F-covered Si(110) with one adatom bound to each topmost Si, etch step H(g) → H (on the site's own Si), with the surface's Si-Si parted (the first reaction of H• near the Si-Si back bond of (*Si)(*SiF)SiF2; once the site has reacted with 1 F2), A_cell = 1.25 nm² | r²SCAN+rVV10 | final-state length of the newly formed Si–H bond 1.47 Å
(2×1) Si₀.₅Ge₀.₅(100) with one hydrogen atom chemisorbed on each atom of the surface dimers, etch step (*Si)GeF3 + HF(g) → *SiH + GeF4(g) (HF breaking the last Ge-Si back bond; once the site has reacted with 2 HF), Ge center with bond distances of 1.73, 1.75 and 1.75 Å to F and 2.39 Å to Si before reaction, 2.39 Å bond cleaved, 1.22 nm² simulation cell | r²SCAN+rVV10 (remark: may include the relief of strain in an etched pit; one random arrangement of the alloy) | final-state length of the newly formed Si–H bond 1.49 Å